Yb2O2CN2 (space group P-3m1, trigonal)
functional: r²SCAN
volume: 13.2 Å³ per atom

CdY3N (space group Pm-3m, cubic)
functional: r²SCAN
volume: 22.4 Å³ per atom

TlLuSe2O6 (space group P-3m1, trigonal)
functional: r²SCAN
volume: 21.1 Å³ per atom

CrCoLa2O6 (space group P21/c, monoclinic)
functional: HSE
net moment: 0.30 μB per atom

Sn4Ru9Ti6 (space group I-4, tetragonal)
functional: r²SCAN
net moment: 0.00 μB per atom

SrTlSe2 (space group R-3m, rhombohedral), no spin
functional: r2SCAN+rVV10
volume: 29.4 Å³ per atom

MnRb2O3 (space group C2/c, monoclinic)
functional: the learned potential PET-OMATPES, at its own relaxed structure and not DFT's
volume in a learned potential, at its own relaxed structure: 17.29 Å³ per atom
formation energy in a learned potential, at its own relaxed structures: -1.852 eV per atom
energy above rivals in a learned potential, at its own relaxed structures: 51 meV per atom

TcNbO4 (space group I41md, tetragonal)
functional: r²SCAN
net moment: 0.00 μB per atom